Simulation summary

| Crystal | Space group | Case | Functional | Remark | Result |
|---|---|---|---|---|---|
| beta-silicon nitride | P6<sub>3</sub>/m | interstitial Fe (Fe<sub>i</sub>), charge +2, spin 2, about Ci symmetry, nucleus: Si with 4 N at 1.70 to 1.77 Å, 2.83 Å from the atom with the most spin, mean of 2 alike, the higher in isotropic coupling's size of 2 such | DFT-HSE06 | - | Voronoi spin population of the atom -0.001 electrons; p-orbital spin population in the atom's PAW sphere -0.001 electrons |
| α-cristobalite SiO2(101) with 4.9 NH2 per nm² | - | band of the scissor of CH2 bonded to C and N (mixed with the antisymmetric deformation of CH3 bonded to N; antisymmetric deformation of CH3 bonded to C; 2 modes per cell) at the reacting site after the step N-H* + Hf(NEtMe)4 → N-Hf(NEtMe)3* + HNEtMe, 1.6 nm² cell | r²SCAN+rVV10 | such values missed their lab check in r2SCAN+rVV10; one of several forms of this termination; the product may have lower forms | intensity-weighted band centre (harmonic) 1495 cm^-1; harmonic frequency ω of the deuterated analog (D for H) 1089 cm^-1 |
| amorphous InGaZnO4 (cooled at 3 K/ps) | - | O atom (bonded to 2 In and 2 Ga at 1.91 to 2.42 Å), defect-free, quenched sample 3 | LAK on r²SCAN geometries | such values missed their lab check; a learned potential made the glass | ¹⁷O quadrupolar coupling constant C_Q -3.91 MHz |
| the gas-phase dissociation CF3CH2CH3⁺ → CH3CHCF3⁺ + H | - | parent molecule: 1,1,1-trifluoropropane | ωB97M-V//ωB97X-D3(BJ) | not checked against measurements | E<sub>diss</sub> at 0 K 1.52 eV |
| H-doped In<sub>2</sub>O<sub>3</sub> (Ia-3, 9.5×10²⁰ cm⁻³, 2.08% of O sites substituted) | - | neutral dopants on a regular lattice, r2SCAN cell of the dopant-free crystal, SOC off | DFT-r2SCAN | not checked against measurements | electron Fermi energy (E<sub>F</sub> − E<sub>c</sub>) from the unperturbed host band structure at the same carrier concentration 1.207 eV; Fermi-level density of states N(E<sub>F</sub>) for the same number of electrons in rigid host bands 1.6e+21 per eV per cm³ |
| an adlayer of NH on Al/Sc-terminated Al3Sc(111) | - | 1.16 nm² cell | rev-vdW-DF2 | the surface itself rearranges | work function of the adsorbate-covered surface at 13.8 per nm² 2.36 eV; Bader net charge per adsorbed species (mean) at 13.8/nm² -1.62 e |
| the gas-phase reaction V(OEt)4 → V(OH)(OEt)3 + C2H4 | - | - | ωB97M-V//PBE0-D3(BJ) | not checked against measurements | H<sub>TS</sub> − H<sub>reactants</sub> at 298 K, single step 258.7 kJ/mol; one-step free-energy barrier, ΔG‡, at T = 298 K and p = 1 bar 258 kJ/mol; one-step free-energy barrier, ΔG‡, at T = 500 K and p = 1 bar 257 kJ/mol; one-step free-energy barrier, ΔG‡, at T = 700 K and p = 1 bar 256 kJ/mol |
| (111)-oriented CoSi<sub>2</sub> with a bare surface ending in the atomic planes Si, Co, Si | - | C atom (in C4CoO4; bonded to O and Co, and to Co of the surface) of reacted Co2(CO)8 (split into 2 × C4CoO4 (on Co and Si)), θ = 0.91 nm⁻² | r²SCAN+rVV10 | other products may be lower | interatomic distance between bonded C and O atoms 1.18 angstrom; interatomic distance between bonded C and Co atoms 2.02 angstrom; C(adsorbate)-Co(surface) bond distance 1.84 angstrom; vertical distance above the highest heavy atom of the adsorbate-free surface 1.6 angstrom |
| NH<sub>2</sub> on (111)-oriented iridium with a preadsorbed MeCp density of 1.2 × 10¹⁴ cm⁻² | - | surface cell area 1.61 nm² | r²SCAN+rVV10//rev-vdW-DF2 | the same calculation in rev-vdW-DF2 missed its lab check on clean surfaces; the clean surface's cell may differ in width | adsorption energy penalty vs. the clean surface (positive = weaker binding) 0.21 eV |
| wurtzite aluminum nitride | P6<sub>3</sub>mc | Al-site vanadium, neutral charge state, spin magnetic moment 2 μ<sub>B</sub> | PBEsol (partly with r²SCAN force constants) + T-matrix | not checked against measurements; leaves out scattering by the defect's spin or reorientation | phonon frequency at the scattering resonance 4.1 THz |
| CRe<sub>2</sub> | P6<sub>3</sub>/mmc | - | DFT-r2SCAN | not checked against measurements | Re s contribution to the projected density of states at the Fermi level 1 %; Re p-orbital share of the PDOS at E<sub>F</sub> 1 %; Re d-orbital share of the PDOS at E<sub>F</sub> 87 %; C p-orbital share of the PDOS at E<sub>F</sub> 11 % |
| gas-phase dissociation ZnMe(OEt)⁺ → Zn(OEt)⁺ + CH3 | - | - | ωB97M-V//ωB97X-D3(BJ) | not checked against measurements | E<sub>diss</sub> at 0 K 2.53 eV |
| H-terminated diamond(111) (one H per surface C atom) | - | band of the antisymmetric deformation of CH3 bonded to Si (6 modes per cell) at the reacting site after the step C-H* + SiMe3(NMe2) → C-SiMe3* + HNMe2, cell area 0.9 nm² | DFT-PBEsol | the product may have lower forms | intensity-weighted band centre (harmonic) 1389 cm^-1 |
| star-C4 adsorbed on Al-terminated RuAl(100) | - | star-C4: three bare carbon atoms around a fourth | optB88-vdW//rev-vdW-DF2 | the same calculation in rev-vdW-DF2 missed its lab check; some starts fell apart, so it may be short-lived | E<sub>form</sub> using CH<sub>4</sub> gas and H<sub>2</sub> gas as references 10.07 eV |
| perovskite BaTiO3 with 6 Zr for Ti in 8 formula units | - | one quasi-random cell, stress-free, space group Cmc21, pseudocubic axes a ≤ b ≤ c | DFT (LDA) | not checked against measurements; the cell is polar, so this may be a frozen ferroelectric's response; includes local shifts around the defects | P<sub>ion</sub> (formal charges) 7.6 μC cm⁻² |
| borophosphosilicate glass with three B and two P to 14 Si (modelled as Si28B6P4O75) | - | reaction P-O + H2 → P-H + H-O of one molecule with one P-O bond, at one 1.56 Å bond picked as typical, with the attacked P bonded to 4 O, and the leaving O to 1 P and 1 Si at an angle of 143° to the bond | r²SCAN+rVV10 | not checked against measurements; the glass is a bond-switching model | pre-reactive complex energy relative to the separated reactants (free molecule and empty glass) 0.28 eV |
| 1L-Ga<sub>2</sub>S<sub>3</sub> (α-In<sub>2</sub>Se<sub>3</sub> type) | - | biaxially strained by -4%, initialized in a polar state and then relaxed, six-coordinate metal layer above the four-coordinate one | DFT (LDA) | not checked against measurements | vacuum-aligned VBM (upper-side vacuum) -6.559 eV; CBM energy referenced to the top-surface vacuum level -5.102 eV |
| reaction TiCpN* + H* → TiN* + CpH* on N/Ti-terminated TiN(100) | - | - | rev-vdW-DF2 | this method puts whole depositions too far uphill | reaction energy with each species adsorbed separately 1.74 eV |
| an adlayer of PF3 on Rh(211) | - | 1.07 nm² cell | RPBE//rev-vdW-DF2 | - | mean adsorption energy per adsorbate at 6.6 per nm² (negative values mean binding) -0.37 eV |
| gas-phase reaction SiMe3(nPr) → SiMe3 + nPr | - | - | ωB97M-V//PBE0-D3(BJ) | - | BDE at 298 K 378.8 kJ/mol; Gibbs free energy of reaction at 298 K and 1 bar 322 kJ/mol; Gibbs free energy of reaction at 500 K and 1 bar 282 kJ/mol; Gibbs free energy of reaction at 700 K and 1 bar 242 kJ/mol |
| the gas-phase dissociation SiF(NMe2)2⁺ → Si(NMe2)2 + F⁺ | - | - | ωB97M-V//ωB97X-D3(BJ) | not checked against measurements | E<sub>diss</sub> at 0 K 16.23 eV |
| α-aluminum oxide | R-3c | O-site S (SO), net spin moment: 0 μB for charge +4, 1 μB for charge +3 | DFT-HSE06 | it has rearranged away from the named sites; one charge is never the lowest (negative U); an unsure charge correction; such values missed their lab check | relaxation energy in charge state +4, from the equilibrium geometry of charge state +3 2.76 eV; dimensionless Huang–Rhys coupling constant S for the defect relaxing in charge state +4 from its charge +3 geometry 44; effective phonon energy at charge +4, +4/+3 configuration coordinate 58 meV; relaxation energy in charge state +3, from the equilibrium geometry of charge state +4 2.26 eV; dimensionless Huang–Rhys coupling constant S for the defect relaxing in charge state +3 from its charge +4 geometry 49; effective phonon energy at charge +3, +4/+3 configuration coordinate 42 meV |
| ZB indium phosphide | - | P-site C (CP), 1×10²⁰ cm⁻³ of defects in the -1 charge state, neglecting phonon-carrier scattering | PBEsol (partly with r²SCAN force constants) + T-matrix and Boltzmann transport | the same calculation in r2SCAN missed its lab check on dopants that give free carriers | ⟨τ<sub>ph</sub>-def⁻¹⟩ at 0.5 THz (mass difference only) 0.0016 ns⁻¹; ⟨τ<sub>ph</sub>-def⁻¹⟩ at 1 THz (mass difference only) 0.033 ns⁻¹; ⟨τ<sub>ph</sub>-def⁻¹⟩ at 1.5 THz (mass difference only) 0.33 ns⁻¹; ⟨τ<sub>ph</sub>-def⁻¹⟩ at 2 THz (mass difference only) 1.3 ns⁻¹; ⟨τ<sub>ph</sub>-def⁻¹⟩ at 3 THz (mass difference only) 0.19 ns⁻¹ |
| aqueous oxidation of the Si-H bond of Si(OH)-H on an edge of a ten-atom cage cut from silicon and capped with H, as on a (100) face (a cluster model of silicon) by peracetic acid | - | 1 M etchant, +3 explicit H2O, multi-step oxidation | ωB97M-V/C-PCM//B3LYP-D4 | this method missed its lab check | Gibbs free energy barrier at 25 °C (largest rise from the reactants or any preceding minimum) 109.6 kJ/mol; base-10 logarithm of the per-bond Eyring rate in s⁻¹ at 25 °C and an etchant concentration of 1 mol L⁻¹ -6.4 |